How well do first-principles methods describe PrCu2Si2 (I4/mmm)?

Lattice constant a
- calculated, DFT (PBEsol): 4.01 Å
- experiment: 4.085 Å (ThCr2Si2 type, powder, 300 K, X-ray diffraction)

Band gap
- calculated, DFT (PBEsol): 0.00 eV
- calculated, r2SCAN meta-GGA: 0.00 eV
- experiment: 0 eV (a metal, no gap)

Lattice constant c
- calculated, DFT (PBEsol): 9.866 Å
- experiment: 9.931 Å (ThCr2Si2 type, powder, 300 K, X-ray diffraction)